Simulation summary

cubic perovskite NaNbO3; evGW@r2SCAN; calculated VBM–CBM gap: 3.4 eV [experiment: band gap 3.29 eV (cubic perovskite)]
TaNi [Pmma]; WC; calculated VBM–CBM gap: 0.0 eV
A-type Gd2O3; WC; calculated VBM–CBM gap: 3.0 eV [experiment: Gd2O3 (Ia-3): band gap 5.2 eV]
Ca6SeTeS4 [C2]; M08-SO; calculated VBM–CBM gap: 4.9 eV